First-principles data

With r2SCAN, we obtain for RhSnSbO6 in P42nm a Sb–O nearest-neighbor distance of 1.99 Å, a Rh–O nearest-neighbor distance of 2.03 Å and a Sn–O nearest-neighbor distance of 2.05 Å.
With r²SCAN+rVV10, we obtain for Ca2ZnSb in Amm2 an interband imaginary permittivity ε″ at 3 eV of 10 and an interband imaginary permittivity ε″ at 5 eV of 6.8.
Calculations on KNiScCl6 in P312 with r²SCAN+U+rVV10 shifted to the HSE06 gap yield an ordinary refractive index at 589 nm of 1.78 and a refractive index along the c axis at 589 nm of 1.75.
Calculations on Pd5Zn2Sb in Fmm2 with r2SCAN yield a C_abs/V of a small sphere in water (400–700 nm) of 20 μm²/μm³ and a C_abs/V of a small sphere in water (700–1350 nm) of 4.9 μm²/μm³.
With r2SCAN, we obtain for Ti3Ir2Zn in P-3m1 a DOS at the Fermi level of 0.83 per eV per atom.
With r2SCAN, we obtain for Y4Mg5In in C2/m a net spin moment of 0.02 μ_B/atom.
Calculations on Zr6ZnGa5 in Immm with r2SCAN yield a DOS at the Fermi level of 0.65 per eV per atom.
With r2SCAN, we obtain for RhPtAgSn in F-43m an interband imaginary permittivity ε″ at 3 eV of 11 and an interband imaginary permittivity ε″ at 5 eV of 7.1.
With r2SCAN, we obtain for CaAgW2O8 in P-1 an effective mass of holes in a direction inclined at 7° to [10−1] of 0.33 mₑ, an effective mass of holes in a direction inclined at 7° to [101] of 1.8 mₑ and a hole effective mass at 2° from the normal to the ac plane of 10 mₑ.
Calculations on C22H26F4I2N4O2 in P-1 with r²SCAN+rVV10 yield a Bader partial charge averaged over C sites of 0.38 e, a Bader partial charge averaged over H sites of 0.07 e, a Bader partial charge averaged over O sites of -1.26 e, a Bader partial charge averaged over N sites of -1.31 e, a Bader partial charge averaged over I sites of 0.17 e and a Bader partial charge averaged over F sites of -0.68 e.
With r2SCAN, we obtain for Sr3Mg2 in P4/mbm a heat of formation of -0.01 eV per atom.
Calculations on BaSrPtAg in Amm2 with r2SCAN yield a DOS at the Fermi level of 0.44 per eV per atom.
With r²SCAN+rVV10, we obtain for Cs3LaBi2S6 in C2/m a Bi–S nearest-neighbor distance of 2.86 Å, a La–S nearest-neighbor distance of 2.90 Å and a Cs–S nearest-neighbor distance of 3.45 Å.
With r²SCAN+rVV10, we obtain for C16H10AuN6NaS6 in P21/c an occupation n_5d per Au atom of 9.1, a band center ε_5d − E_VBM of occupied Au states of -5.02 eV, an occupation n_2p per C atom of 2.7, a band center ε_2p − E_VBM of occupied C states of -5.87 eV, an occupation n_2p per N atom of 3.6 and a band center ε_2p − E_VBM of occupied N states of -4.45 eV.
With r2SCAN, we obtain for MoSnSb in Fddd a Bader partial charge averaged over Mo sites of 0.19 e, a Bader partial charge averaged over Sn sites of 0.04 e and a Bader partial charge averaged over Sb sites of -0.24 e.
With r²SCAN+rVV10, we obtain for C10H6Ag2N10O6 in C2/c a heat of formation of 0.04 eV per atom.